First-principles data

| Formula | Symmetry | System | experimental value | Method | Remark | Static dielectric constant κ |
|---|---|---|---|---|---|---|
| Al$_3$P$_2$As | I$\bar{4}$m2, #119 | - | - | DFT-PBEsol | - | 10.9 |
| RhLiO₂ | R3̄m, No. 166 | in the LiCoO₂ lattice | - | DFT-PBEsol | - | 13.7 |
| AlScIn2N4 | R-3m | - | - | DFT-PBEsol | - | 38.1 |
| Al$_3$SrBa$_2$Si$_3$H$_3$ | R3, #146 | - | - | DFT-PBEsol | doubtful | 20.1 |
| yttrium scandium indium nitride (YSc$_2$InN$_4$) | Cmmm, #65 | - | - | DFT-PBEsol | doubtful | 103.8 |
| K7NaS4 | P-43m | - | - | DFT-PBEsol | - | 7.1 |
| MgGeN2 | R-3m | - | - | DFT-PBEsol | - | 22.3 |
| Mg$_2$CaC$_3$N$_6$ | C2/m, #12 | - | - | DFT-PBEsol | - | 8.5 |
| HfGeO$_4$ | I4$_1$md, #109 | - | - | DFT-PBEsol | - | 35.8 |
| Cu3Sc2GaO6 | C2/m | - | - | DFT-PBEsol | - | 13.1 |
| CaCAs$_2$ | R$\bar{3}$m, #166 | - | - | DFT-PBEsol | doubtful | 21.7 |
| rock-salt BaS | Fm$\bar{3}$m, #225 | under 1 GPa pressure | BaS (Fm-3m) at ambient pressure: static permittivity = 11.3 | DFT-PBEsol | - | 14.1 |
| SnSi$_3$O$_8$ | Immm, #71 | - | - | DFT-PBEsol | - | 26.6 |
| half-Heusler CoTiSb | - | -1.2% biaxial strain parallel to (001) | - | DFT-PBEsol | - | 29.9 |
| wurtzite SiC | - | +1.5% biaxial strain parallel to (0001) | unstrained SiC (hexagonal (listed as wurtzite), P63mc): static permittivity = 10.32 | DFT-PBEsol | - | 10.7 |
| Cs$_2$GeH$_6$ | Fm$\bar{3}$m, #225 | - | - | DFT-PBEsol | - | 6.9 |
| beryllium magnesium zinc telluride (BeMgZnTe$_3$) | P3m1, #156 | - | - | DFT-PBEsol | - | 9.6 |
| scandium aluminum arsenide (ScAlAs$_2$) | P3m1, #156 | - | - | DFT-PBEsol | - | 13.4 |
| ZnSiN$_2$ | P3m1, #156 | - | - | DFT-PBEsol | doubtful | 10.5 |
| YAlN2 | P3m1 | - | - | DFT-PBEsol | - | 12.4 |
| beryllium telluride (BeTe) | F$\bar{4}$3m, #216 | - | - | DFT-PBEsol | - | 8.5 |
| aluminum yttrium oxide (AlYO$_3$) | P3m1, #156 | - | AlYO3 (Pnma): static permittivity = 16 (298 K) | DFT-PBEsol | - | 13.4 |
| magnesium zinc selenide (MgZnSe$_2$) | R$\bar{3}$m, #166 | - | - | DFT-PBEsol | doubtful | 35.1 |
| rubidium chloride (RbCl) | Pm$\bar{3}$m, #221 | - | RbCl (NaCl structure, Fm-3m): static permittivity = 4.94 (302 K, at 1 MHz) | DFT-PBEsol | - | 7.7 |